Fe3PtAl4 [Pmmm] by r2SCAN → 3d-projected electron count per Fe site in the occupied bands 6.9, Fe 3d-band center vs. EF (occupied states) -2.50 eV, 5d-projected electron count per Pt site in the occupied bands 9.0, Pt 5d-band center vs. EF (occupied states) -4.77 eV, 3p-projected electron count per Al site in the occupied bands 2.4, Al 3p-band center vs. EF (occupied states) -4.52 eV
FeRuRhGa [F-43m, No. 216] by r2SCAN → 4s-projected electron count per Ga site in the occupied bands 1.1, Ga 4s-band center vs. EF (occupied states) -7.28 eV, 4p-projected electron count per Ga site in the occupied bands 2.3, Ga 4p-band center vs. EF (occupied states) -3.75 eV
Zr5Si3B [P63/mcm] by r2SCAN → 4d-projected electron count per Zr site in the occupied bands 3.1, Zr 4d-band center vs. EF (occupied states) -2.00 eV, 3p-projected electron count per Si site in the occupied bands 3.0, Si 3p-band center vs. EF (occupied states) -2.54 eV, 2p-projected electron count per B site in the occupied bands 2.3, B 2p-band center vs. EF (occupied states) -2.17 eV
TaH [Cccm] by r2SCAN → 5d-projected electron count per Ta site in the occupied bands 4.1, Ta 5d-band center vs. EF (occupied states) -3.05 eV, 1s-projected electron count per H site in the occupied bands 1.0, H 1s-band center vs. EF (occupied states) -8.12 eV
FeIr5 [Amm2, No. 38] by r2SCAN → 3d-projected electron count per Fe site in the occupied bands 6.5, Fe 3d-band center vs. EF (occupied states) -3.45 eV, 5d-projected electron count per Ir site in the occupied bands 7.9, Ir 5d-band center vs. EF (occupied states) -3.97 eV
Ni2ZnGa4 [R-3m] by r2SCAN → 4p-projected electron count per Ga site in the occupied bands 2.2, Ga 4p-band center vs. EF (occupied states) -3.61 eV
ScPdGe [P-62m, No. 189] by r2SCAN → 3d-projected electron count per Sc site in the occupied bands 1.8, Sc 3d-band center vs. EF (occupied states) -2.12 eV, 4d-projected electron count per Pd site in the occupied bands 9.2, Pd 4d-band center vs. EF (occupied states) -3.63 eV, 4s-projected electron count per Ge site in the occupied bands 1.4, Ge 4s-band center vs. EF (occupied states) -9.10 eV
Er(SeO3)F [P21/c, No. 14] by r2SCAN → 5d-projected electron count per Er site in the occupied bands 1.1, occupied Er 5d band centre relative to the VBM -3.65 eV, 4p-projected electron count per Se site in the occupied bands 2.1, occupied Se 4p band centre relative to the VBM -4.71 eV, 2p-projected electron count per O site in the occupied bands 4.9, occupied O 2p band centre relative to the VBM -2.61 eV
Cs3CdIn3Br8 [R-3m, No. 166] by r2SCAN+rVV10 → 5p-projected electron count per In site in the occupied bands 0.8, 4p-projected electron count per Br site in the occupied bands 5.6, occupied Br 4p band centre relative to the VBM -2.12 eV
Mg6ZnSn [P4/mmm, No. 123] by r2SCAN → 3d-projected electron count per Zn site in the occupied bands 10, Zn 3d-band center vs. EF (occupied states) -7.37 eV, 5s-projected electron count per Sn site in the occupied bands 1.8, Sn 5s-band center vs. EF (occupied states) -7.51 eV, 5p-projected electron count per Sn site in the occupied bands 4.2, Sn 5p-band center vs. EF (occupied states) -2.77 eV
Bi2O(PO4) [C2/c, No. 15] by r2SCAN → 2p-projected electron count per O site in the occupied bands 5.0, occupied O 2p band centre relative to the VBM -4.26 eV
HfZrPd [P4/nmm, No. 129] by r2SCAN → 5d-projected electron count per Hf site in the occupied bands 3.0, Hf 5d-band center vs. EF (occupied states) -1.88 eV, 4d-projected electron count per Zr site in the occupied bands 3.0, Zr 4d-band center vs. EF (occupied states) -1.70 eV, 4d-projected electron count per Pd site in the occupied bands 9.2, Pd 4d-band center vs. EF (occupied states) -3.87 eV
V13Mo3 [Amm2] by r2SCAN → 3d-projected electron count per V site in the occupied bands 4.0, V 3d-band center vs. EF (occupied states) -1.38 eV, 4d-projected electron count per Mo site in the occupied bands 5.5, Mo 4d-band center vs. EF (occupied states) -2.28 eV
Sr2Zn17 [R-3m, No. 166] by r2SCAN → 3d-projected electron count per Zn site in the occupied bands 10, Zn 3d-band center vs. EF (occupied states) -7.62 eV
AlP [P42/mnm, No. 136] by r2SCAN → 3p-projected electron count per Al site in the occupied bands 1.7, 3p-projected electron count per P site in the occupied bands 4.0, occupied P 3p band centre relative to the VBM -2.50 eV
Sr2BiRhO6 [C2/m, No. 12] by r2SCAN → 6s-projected electron count per Bi site in the occupied bands 1.1, occupied Bi 6s band centre relative to the VBM -9.93 eV, 6p-projected electron count per Bi site in the occupied bands 1.2, occupied Bi 6p band centre relative to the VBM -5.55 eV, 4d-projected electron count per Rh site in the occupied bands 7.2, occupied Rh 4d band centre relative to the VBM -2.62 eV